Simulation summary

According to HSE06+D3, Li2CO3·H2O (P2_1/c) has a volume of 8.3 Å³ per atom.

According to r²SCAN, CoGe3As6 (P-31m) (NSP calculation) has a volume of 22.1 Å³ per atom.

At the r²SCAN level, W11OsAl8O48 (P2) (NSP calculation) shows a volume of 15.3 Å³ per atom.

At the r2SCAN+rVV10 level, CrB2O6 (P2_1) shows a volume of 10.8 Å³ per atom.

According to r²SCAN, GaCu3 (Pmmn) has a volume of 12.1 Å³ per atom.

According to HSEsol, TiGa2Ba4TeO12 (R-3m) has a volume of 12.5 Å³ per atom.

According to r²SCAN, AlP (P6_3) has a volume of 21.2 Å³ per atom.

According to r²SCAN, Hg2Ti3C2 (R-3m) has a volume of 14.4 Å³ per atom.

At the r2SCAN+U level, V2Cr2AlLiO8 (Imm2) shows a volume of 10.0 Å³ per atom.

According to r2SCAN+rVV10, InScAuAgO4 (R3m) has a volume of 14.1 Å³ per atom.

According to r²SCAN, Al3NbN4 (P63/mmc) has a volume of 8.9 Å³ per atom.

According to HSE, Ga2LiPN4 (I-4) has a volume of 10.1 Å³ per atom.

According to r²SCAN, Au3InO6 (C2/m) has a volume of 14.4 Å³ per atom.

According to r²SCAN, GaHfRu2 (Fm-3m) has a volume of 15.2 Å³ per atom.

According to r²SCAN, Hf2Te (I4/mmm) has a volume of 21.9 Å³ per atom.

According to r²SCAN, Na5SiP3 (P2_1/c) has a volume of 20.9 Å³ per atom.

At the r²SCAN level, WNiPt (Imm2) shows a volume of 13.7 Å³ per atom.

According to r²SCAN, Pd4In3Al (R3) has a volume of 17.1 Å³ per atom.

According to r²SCAN, BiAgW2Nb4 (Cmcm) has a volume of 19.6 Å³ per atom.

At the r²SCAN level, Hf3NbSi4As4 (Pmma) shows a volume of 17.3 Å³ per atom.

According to r²SCAN, Ge2Ir3O10 (Cmmm) has a volume of 10.2 Å³ per atom.

According to r2SCAN+rVV10, BeMgSi2N4 (Pc) has a volume of 9.4 Å³ per atom.

According to HSEsol, AlSc4Y7N12 (Cm) has a volume of 12.8 Å³ per atom.

At the r²SCAN level, K3Ba70B24O72P23 (P-3) shows a volume of 22.6 Å³ per atom.